PBEsol on HSE06 geometries gives an indium substitutional on silicon in 4H-SiC (space group No. 186) (4H polytype, charge 0, spin 1/2, on the hexagonal site of Si, about C1 symmetry, nucleus: C with 3 Si at 1.85 to 1.86 Å and 1 In at 2.18 Å, with the most spin) an isotropic ¹³C hyperfine coupling constant of 14.7 MHz, a dipolar part of the ¹³C hyperfine interaction, (A∥ − A_iso)/2 of 17.6 MHz and an integrated spin magnetization in the atom's Voronoi volume of 0.183 electrons.